Computed values

crystal; symmetry; method; remark; result
ZrSi2C3; Imm2; r²SCAN; -; conduction-band effective mass 0.34 m₀
Al3GaO4; C2; r2SCAN+D3(BJ)-ATM; -; atomic volume 12.7 Å3/atom
Ga2Al2AsSb3; P3m1; PBEsol; doubtful; "mean phonon thermal conductivity κph at a temperature of 300 K 17.69 W/m-K; c-axis lattice thermal conductivity at 300 K 16.29 W/m-K; average lattice thermal conductivity of the isotopically pure crystal at 300 K 17.95 W/m-K"
Ta3Si4; I4/mmm; PBEsol; -; "D(E) averaged from about 0.2 eV below to about 0.2 eV above EF 0.412 states/eV per atom; isotropic shear modulus μ (Hill approximation) 132.7 GPa; VRH-averaged elastic modulus E 324.3 GPa; elastic tensor component C11 295.5 GPa; elastic tensor component C12 127.8 GPa; elastic tensor component C13 129.9 GPa"
SrCu2Ag3; R3m; PBEsol+D3(BJ); -; formation enthalpy 0.06 eV per atom
Ni3Rh; Pm-3m; PBEsol; -; bulk elastic modulus 234 GPa
MgPtCuPb; F-43m; PBEsol+SOC; without LO-TO splitting; highest Γ-point phonon frequency 223 cm⁻¹
Li2AuInCl6; R3; PBEsol; -; Debye temperature (elastic) 163.1 K